| Crystal | Symmetry | Case | Theory | Remark | Result |
|---|---|---|---|---|---|
| the reaction HCOOH* → CHOH* + O* on Ir(111) precovered with 11.6 F per nm² | - | 1.03 nm² cell | harmonic transition-state theory on r2SCAN+rVV10//rev-vdW-DF2 | the same calculation in rev-vdW-DF2 missed its lab check on clean surfaces' barriers; any barrier to entering the layer is left out | log10 of the reaction probability per collision from the gas (300 °C, if the layer doesn't block it) -3.6 |
| LiNi2Si | Fm-3m, #225 | grain-boundary-free, perfectly rough surfaces (p = 0), orientationally averaged | RPBE + a Boltzmann size-effect model | not checked against measurements; its bulk resistivity comes from a calculation that missed its lab check | square-wire resistivity at 295 K (5 nm wide) 20.8 μΩ cm; square-wire resistivity at 295 K (10 nm wide) 14.0 μΩ cm; square-wire resistivity at 295 K (20 nm wide) 10.5 μΩ cm; square-wire resistivity at 295 K (50 nm wide) 8.27 μΩ cm |
| oxygen vacancy in amorphous In–Ga–Zn–O (In:Ga:Zn = 2:3:1) | - | N = 174 atoms, sample 6 | DD-PBE0 + transition-state theory with r2SCAN prefactors | a learned potential made the glass; not checked against measurements; a lower path may be missing | activation energy of the defect's diffusivity (charge +2, 100 to 400 °C) 1.68 eV; log10 of the diffusivity's Arrhenius prefactor in cm²/s (charge +2, 100 to 400 °C) -1.5 |
| amorphous InGaZnO4 cooled from the melt at 3 K/ps | - | 11 O atoms (those within 4 Å of the defect) at an O vacancy (charge 0; the missing O was bonded to 3 In; nearest metals In at 1.9 Å, In at 2.0 Å, In at 2.1 Å, Zn at 2.9 Å and Ga at 3.4 Å) | r2SCAN | not checked against measurements; a learned potential made the glass | mean initial-state O 1s binding-energy shift (relative to the same atoms without the defect) 0.07 eV |
| hexagonal GaN (P63mc) with Cd substituting for 6.25% of the Ga atoms (2.7×10²¹ cm⁻³) | - | periodically repeated neutral dopants, lattice constants fixed at the undoped r2SCAN values, no SOC | r2SCAN | not checked against measurements; its carriers are neither clearly free nor bound | magnetic moment per dopant 1 μB; magnetic moment on Cd 0.08 μB; magnetic moment on Cd's neighbors 0.66 μB |
| gas-phase reaction WF3Cl3 → WF3Cl2 + Cl | - | - | a collision-limit estimate on r2SCAN-D4//PBE0-D3(BJ) | not checked against measurements | log10 of an upper bound on the high-pressure rate constant in s⁻¹ (200 °C) -14.8; log10 of an upper bound on the high-pressure rate constant in s⁻¹ (300 °C) -9.2; log10 of an upper bound on the high-pressure rate constant in s⁻¹ (400 °C) -5.2 |
| PtHg2 | P4/mmm, #123 | at the r2SCAN equilibrium geometry | r2SCAN + SOC + Boltzmann transport with a constant mean free path | not checked against measurements; the lattice has imaginary phonons at 295 K in one or more functionals | transverse orbital magnetoresistance Δρ/ρ (averaged over three axes, with field times mean free path at 100 T nm) 0.36 %; transverse orbital magnetoresistance Δρ/ρ (averaged over three axes, with field times mean free path at 1000 T nm) 15 %; longitudinal orbital magnetoresistance Δρ/ρ (averaged over three axes, with field times mean free path at 100 T nm) 0.17 %; longitudinal orbital magnetoresistance Δρ/ρ (averaged over three axes, with field times mean free path at 1000 T nm) 7.3 % |
| m-phase ZrO2 (P21/c) containing scandium at 6.25% and vanadium at 6.25% of all cations | - | fully relaxed Zr28Sc2V2O64 supercell, one special quasi-random structure | r2SCAN+rVV10 | - | effective coordination number of Sc 6.1; mean bond length of Sc 2.134 Å; effective coordination number of Zr 6.6; mean bond length of Zr 2.133 Å; effective coordination number of V 4.3; mean bond length of V 1.822 Å |